DFT results

r²SCAN predicts that a neutral Pd vacancy (VPd) in PbPdO2 in Imma, #74 (32-atom cell) has a DOS near E_F (about ±0.4 eV) of 0.335 states/eV per atom.